DFT results

Crystal & Space group & Case & Method & Remark & Result \\
\hline
Cu$_{3}$PSSe$_{3}$ & Cm & Bi$_{Se}$ (site 1 of 2), on 1 of 12 sublattice sites & r²SCAN+SOC & doubtful: it includes the strain energy of another functional's geometry & substitutional energy 1.5 eV \\
FrCrSe2 & R-3m & - & OFR2 & doubtful: it includes the strain energy of another functional's geometry & ΔE$_{f}$ -0.9 eV/atom \\
La$_{3}$Ni$_{8}$Sn & Cm & Sn$_{Ni}$ (q = 0) (site 3 of 4), 36-atom supercell & r2SCAN & - & DOS within ~0.4 eV of E$_{F}$ 0.690 states/eV per atom \\
La$_{2}$ScTiO$_{6}$(0 1 0) & P2$_{1}$/c & 8.5 Å slab & r²SCAN+D3(BJ)-ATM & - & largest atomic spin magnetic moment 0.668 μB \\
SrPb2O2Cl2 & C2/m & - & r²SCAN+rVV10 & - & unit-cell edge length a 13.25 Å; cell length b 3.880 Å; lattice parameter c 8.109 Å; crystallographic density D$_{x}$ 6.025 g cm⁻³; ⟨d$_{NN}$⟩ 2.463 Å; lattice angle β of the conventional cell 126.9 deg \\
ScAl$_{5}$As$_{5}$Se & P1 & - & PBEsol & - & crystallographic density D$_{x}$ 4.715 g cm⁻³; ⟨d$_{NN}$⟩ 2.593 Å; unit-cell edge length a 6.484 Å; cell length b 6.490 Å; lattice parameter c 6.492 Å; mean separation ⟨d⟩ between scandium and its 6 closest neighbors 2.721 Å \\
BaCoF6 & R-3m & (11-20) surface, 3.6 Å film & r²SCAN+rVV10 & - & surface energy 0.4 J m-2 \\
GaAl$_{4}$N$_{5}$(0 0 1) & Immm & 21.7 Å slab & TASK & - & conduction band minimum below the vacuum level 2.2 eV \\
NbCo & P63/mmc & - & BEEF-vdW & - & DOS within ~0.4 eV of E$_{F}$ 1.219 states/eV per atom \\
BaMgAg & I4/mmm & (100) surface, 7.1 Å film & PBEsol+D3(BJ) & doubtful: it includes the strain energy of another functional's geometry & surface energy 0.8 J m-2 \\
YLuCu$_{4}$O$_{8}$ & I$\bar{4}$ & - & MACE-MPA-0 (machine-learned potential) & - & G$_{VRH}$ 56.86 GPa; E$_{Hill}$ 152.1 GPa; ω$_{max}$(Γ) of the simulation cell 572.0 cm-1; E$_{mix}$ (ref. LuCu$_{2}$O$_{4}$ and YCu$_{2}$O$_{4}$, both I41/a) 0.905 meV atom⁻¹; polycrystalline Poisson's ratio ν (Hill average) 0.337; longitudinal wave velocity of the polycrystalline aggregate 5.756 km/s \\
MgScPd$_{6}$ & P4/mmm & - & HSE06 & - & DOS within ~0.4 eV of E$_{F}$ 0.584 states/eV per atom \\
BaH$_{2}$TeO$_{2}$F$_{4}$ & Pmn2$_{1}$ & Al$_{Te}$, on 1 of 4 sublattice sites & r2SCAN & - & substitutional energy -3.9 eV \\
Al$_{5}$AsSb$_{4}$ & I$\bar{4}$ & Al$_{Sb}$ (q = 0), 40-atom supercell & LDA & - & calculated largest spacing between adjacent energy levels near the Fermi level 0.836 eV; calculated electronic gap between occupied and empty levels 0.000 eV \\
MgPd$_{5}$Te & P4/mmm & Pd$_{Te}$ (q = 0), pure-element reservoirs, 28-atom supercell & PET-MAD-S 1.6 (machine-learned potential) & - & formation enthalpy 2.5 eV \\
AgPb$_{2}$ClBr$_{4}$ & C2/m & - & PBEsol & - & mean atomic volume 27 A^3/atom \\